DFT results

We ran DFT-r2SCAN on Ni at the Pd position (NiPd) in Cu3Au-type Pd$_{3}$Sn (Ni doping level: 4.17%) and found that its net spin moment of the cell is 0.074 μB and its largest spin moment on one atom is 0.092 μB.
When Ca at the K position (CaK) (site 1 of 2) in Cs$_{3}$K$_{2}$RbSb$_{2}$ (space group P3m1, no. 156) (1-in-8 replacement) is calculated with DD-r2SCANH (remark: doubtful), the net spin moment of the cell is 1 μB.
When Sc at the Ba position (ScBa) (20-fold site) in orthorhombic Ba$_{2}$O$_{4}$Si (space group Pnma, no. 62) (1-in-8 replacement) is calculated with LAK, the net spin moment of the cell is 1 μB and the largest spin moment on one atom is 0.532 μB.
We ran r2SCAN+D3(BJ) on a neutral K vacancy (site 1 of 2) in K2TlSbCl6 (space group R3) (30-atom cell) (remark: doubtful: the moment doesn't fit the electron count, so bands are partly filled on this k-mesh) and found that its net spin moment of the cell is 0.778 μB and its largest spin moment on one atom is 0.156 μB.
When a neutral Ga vacancy (VGa) (next to 1 N) in Ga$_{3}$NP$_{2}$ (space group Imm2, no. 44) (cell size N$_{atoms}$ = 30) is calculated with AK13, the net spin moment of the cell is 0.999 μB and the largest spin moment on one atom is 0.267 μB.
When a neutral Au vacancy (VAu) in Au$_{2}$Cs$_{2}$S$_{4}$Sn (space group Fddd, no. 70) (cell size N$_{atoms}$ = 36) is calculated with DFT-HSE06, the net spin moment of the cell is 1 μB and the largest spin moment on one atom is 0.318 μB.
When Sn substituting for In (next to 4 P) in In2Al5P4Sb3 (space group Cm) (10% Sn) is calculated with mBEEF, the net spin moment of the cell is 1 μB and the largest spin moment on one atom is 0.180 μB.
When a neutral H vacancy in SrNiH6 (space group R-3m) (32-atom cell) is calculated with MS0, the net spin moment of the cell is 1 μB and the largest spin moment on one atom is 0.649 μB.
When N at the O position (NO) in ClH$_{2}$LiO (space group Pmma, no. 51) (1-in-8 replacement) is calculated with r2SCAN+rVV10, the net spin moment of the cell is 1 μB and the largest spin moment on one atom is 0.306 μB.
When a neutral Cl vacancy (VCl) in Cl$_{6}$InLi$_{2}$Rb (space group R$\bar{3}$, no. 148) (cell size N$_{atoms}$ = 30) is calculated with DFT-PBEsol, the net spin moment of the cell is 1 μB and the largest spin moment on one atom is 0.277 μB.
We ran DFT-r2SCAN on Ir substituting for Nb in KNbO3 (space group Pm) (1 in 6) and found that its net spin moment of the cell is 2 μB and its largest spin moment on one atom is 0.906 μB.
We ran DFT-PBEsol on a neutral O vacancy (VO) in bixbyite Mn$_{2}$O$_{3}$ (space group Ia$\bar{3}$, no. 206) (cell size N$_{atoms}$ = 40) and found that its net spin moment of the cell is 64 μB and its largest spin moment on one atom is 3.588 μB.